With r²SCAN+rVV10, we obtain for monoclinic Ag2SnTe3(113) surface (Cc) a surface energy per unit area of 0.43 J m-2. Experimentally, MgGa2O4 (Fd-3m) has a density of 5.298 g/cm³ (spinel, X-ray density). Calculations on normal spinel MgGa2O4 with r²SCAN+rVV10 yield a density ρ of 5.24 g/cc, an energy relative to the most stable decomposition products of 23 meV per atom and an atomisation energy per atom of 5.16 eV per atom. In experiments on CuNb3O8 (P21/c), the band gap is 1.3 eV (300 K). Calculations on monoclinic CuNb3O8 (C2/m) with DFT-HSE06 yield a calculated VBM–CBM gap of 1.76 eV. Calculations on Ti5Si3B (P63/mcm) with DFT-r2SCAN yield a K0 of 160 GPa. With DFT-r2SCAN, we obtain for hexagonal Ti3SiN2 (P6_3/mmc) a magnetic moment per atom of 0.00 μB per atom. With a hydrogen-like model (on r²SCAN's band mass), we obtain for the point defect Li_Sn in rhombohedral SnGe4Te4Se (R3m) (remark: a hydrogen-like estimate) an acceptor CTL w.r.t. VBM of 0.00 eV and a deepest defect transition level, from the nearer of the VBM and CBM of 0.00 eV. Calculations on Ca8TaNb7O24(O2)4 (P1) with DFT-r2SCAN yield a density ρ of 4.08 g/cc, an energy relative to the most stable decomposition products of 68 meV per atom and an atomisation energy per atom of 6.23 eV per atom. As measured, CuMn2O4 (Fd-3m) has a density of 5270 kg/m³. With DFT-r2SCAN, we obtain for CuMn2O4 (Imma) a density ρ of 5.48 g/cc and an energy relative to the most stable decomposition products of 13 meV per atom. With DFT-r2SCAN, we obtain for Ru2MnSn (Fm-3m) a density ρ of 10.44 g/cc, an energy relative to the most stable decomposition products of -96 meV per atom, an atomisation energy per atom of 4.99 eV per atom and a Fermi-level density of states of 0.61 per eV per atom. Calculations on Cs12KAu4 (Im-3) with DFT-r2SCAN yield a magnetic moment per atom of 0.00 μB per atom. With DFT-r2SCAN, we obtain for a dilute Au solute in Ti2InN (P63/mmc) a solution enthalpy ΔH_sol of gold of -0.99 eV, a ΔH_sol(Au) at saturation of -0.33 eV and a volume change per Au solute atom of -1.9 Å^3. Calculations on tetragonal Sc4AgAlSi4(211) surface (P4/m) with DFT-r2SCAN yield an E_vac − EF of 3.97 eV. With r²SCAN+rVV10, we obtain for tetragonal FeGa3 (P4_2/mnm) a modulus of rigidity of 77 GPa and a Young modulus of 191 GPa. With DFT-r2SCAN, we obtain for orthorhombic Eu2Ni2Hg (Cmmm) (remark: the magnetic order is undecided) a magnetic moment per atom of 2.77 μB per atom. Calculations on trigonal LaMnSbO6 (P312) with DFT-r2SCAN yield a density ρ of 5.75 g/cc, an energy relative to the most stable decomposition products of -39 meV per atom and an atomisation energy per atom of 5.40 eV per atom. With DFT-r2SCAN, we obtain for AuCu3-type ScIn3 (Pm-3m) a K0 of 65 GPa.